First-principles data

formula	case	method	remark	segregation energy (from the interior of GaAs) [eV]
Au(001) contact on GaAs(001) with As replaced by S at the interface	incorporated dose: 1.56x10^14 at/cm2	HSE06	the reference site may not be converged; a lone dopant may differ; an idealized interface; the same calculation in r2SCAN failed its lab check on Si and Ge	-0.97